With GGA-PBEsol, we obtain for a ruthenium-on-hafnium substitution (6-fold site) in Hf₃Ge₂ in P4/mbm (1 in 18) a D(E) averaged from about 0.4 eV below to about 0.4 eV above EF of 0.609 states/eV per atom. With r²SCAN, we obtain for Co substituting for Al (6-fold site) in Nb6Al7 in R-3m (1 in 28) a D(E) averaged from about 0.4 eV below to about 0.4 eV above EF of 0.540 states/eV per atom. With r²SCAN, we obtain for Co3PdPtNi3 in Fmmm a D(E) averaged from about 0.4 eV below to about 0.4 eV above EF of 0.880 states/eV per atom, a near-EF spin polarization of -70.01 %, a largest atomic spin magnetic moment of 2.095 Bohr magnetons and an energy relative to the composition-weighted average of Co₃Pt₂Ni₃ and Co₃Pd₂Ni₃ in their Pmmm forms of -0.806 meV atom⁻¹. With r²SCAN, we obtain for Ti₆CoGa₂ in P-62m a D(E) averaged from about 0.4 eV below to about 0.4 eV above EF of 1.101 states/eV per atom. Calculations on La₂Ir₂RuNi in C2/m with N12 (remark: doubtful: the average over energy may be far from the value at the Fermi level itself, and can even change the other way) yield a D(E) averaged from about 0.4 eV below to about 0.4 eV above EF of 0.854 states/eV per atom. Calculations on a cobalt-on-platinum substitution in NbPtSi in Pnma (25% Co) with GGA-PBEsol yield a D(E) averaged from about 0.4 eV below to about 0.4 eV above EF of 0.569 states/eV per atom. With r²SCAN+D3(BJ), we obtain for Ti₅Ta₅W₂ in C2/m a D(E) averaged from about 0.4 eV below to about 0.4 eV above EF of 1.260 states/eV per atom. Calculations on a lead-on-indium substitution (5-fold site) in SrMgIn₃ in I-4m2 (1 in 15) with SCAN+rVV10 yield a D(E) averaged from about 0.4 eV below to about 0.4 eV above EF of 0.294 states/eV per atom. Calculations on MnPd₆In in P4/mmm with r²SCAN+rVV10 yield a D(E) averaged from about 0.4 eV below to about 0.4 eV above EF of 0.731 states/eV per atom, a near-EF spin polarization of -7.64 % and a largest atomic spin magnetic moment of 4.202 Bohr magnetons. Calculations on a hafnium-on-yttrium substitution (next to 3 S, 1 Se and 2 Si) in Y₄SiSeS₂ in P2/m (1 in 16) with HSE yield a D(E) averaged from about 0.4 eV below to about 0.4 eV above EF of 0.289 states/eV per atom. Calculations on a neutral missing tellurium atom (site 2 of 3) in Ti₅Te₈ in C2/m (26-atom cell) with r²SCAN yield a D(E) averaged from about 0.4 eV below to about 0.4 eV above EF of 0.857 states/eV per atom. With r²SCAN, we obtain for CrCo₄Rh₄ in Cm (remark: doubtful: the run may have ended in a false, metastable or unconverged electronic or spin state) a D(E) averaged from about 0.4 eV below to about 0.4 eV above EF of 1.181 states/eV per atom. Calculations on a silver-on-platinum substitution (next to 12 Pt) in MoPt₄ in I4/mmm (5% Ag) with HSE yield a D(E) averaged from about 0.4 eV below to about 0.4 eV above EF of 0.669 states/eV per atom. With GGA-PBEsol, we obtain for a palladium-on-platinum substitution in RuPtNi₂ in P4/mmm (1 in 8) a D(E) averaged from about 0.4 eV below to about 0.4 eV above EF of 1.293 states/eV per atom. Calculations on Zn substituting for Al (8-fold site) in HfNi4Al3 in R-3m (1 in 12) with HSE yield a D(E) averaged from about 0.4 eV below to about 0.4 eV above EF of 0.375 states/eV per atom. Calculations on Ni₈InAu₃Zn₄ in Immm with r²SCAN yield a D(E) averaged from about 0.4 eV below to about 0.4 eV above EF of 0.629 states/eV per atom.